Ba4RhSbO8 (Cmmm), holes
functional: r2SCAN with spin–orbit coupling
remark: The undoped crystal's own electrons and holes change the coefficient by 10 μV/K or more up to 10¹⁹ per cm³ at 600 K and up to 10²⁰ at 900 K, and the second set's often at heavier doping and lower temperature too. Those values, of which some even have their sign reversed, hang on the gap, and on giving electrons and holes the same relaxation time. r2SCAN usually makes a gap too narrow. HSE06 gives these bands a gap of 1.84 eV
highest power factor normalised by the relaxation time at 300 K: 6.9 ×10¹⁰ W/(m K² s)
highest power factor normalised by the relaxation time at 600 K: 11 ×10¹⁰ W/(m K² s)
highest power factor normalised by the relaxation time at 900 K: 11 ×10¹⁰ W/(m K² s)

trigonal YInTeO6 (P-31c), mobile electrons
functional: r2SCAN with spin–orbit coupling
highest power factor normalised by the relaxation time at 300 K: 2.7 ×10¹⁰ W/(m K² s)
highest power factor normalised by the relaxation time at 600 K: 7.1 ×10¹⁰ W/(m K² s)
highest power factor normalised by the relaxation time at 900 K: 13 ×10¹⁰ W/(m K² s)